Simulation summary

r2SCAN+U gives NiInW2O8 (space group P1) a formation energy of -1.98 eV/atom.
PBEsol gives zincblende HgTe (temperature: 300) a share of the heat-carrying phonons' scattering that is by four-phonon collisions at 300 K by the Boltzmann equation in PBEsol of 65.6 % and a free path beyond which half of the heat is carried at 300 K by the Boltzmann equation in PBEsol of 102.1 nm.
r²SCAN gives AlNdSrO4 (space group I4mm) a bulk modulus of 166 GPa.
r2SCAN+DMFT at 600 K with a fixed double counting predicts that Fe4Mn (space group Fmmm) has a daylight transmittance of a metal's 10 nm film by DMFT of 17 %, a paramagnet's gap in DMFT's optics of 0.0 eV, a weight of the conductivity under 0.5 eV by DMFT, as a share of the bands' of 58 %, an absorption coefficient at 5000 nm by DMFT of 37.4 per μm, a reflectance at 5000 nm by DMFT of 88 % and a solar absorptance of a flat surface by DMFT of 29.1 %.
In the lab, ZnAs2 (P21/c) shows a band gap of 0.9 eV (298 K). HSE06 gives ZnAs2 (space group P2_1/c) a theoretical least direct gap of 0.92 eV.
r2SCAN+rVV10 predicts that Ag3SmTe3 (space group R-3) has a volume of 27.5 Å³/atom.
r²SCAN gives the (010) facet of TiHf2C2 (space group C2/m) a surface energy of 1.83 J/m2.
r2SCAN+rVV10 predicts that the (103) facet of In3SbTe2 (space group Immm) has a surface energy of 0.42 J/m2.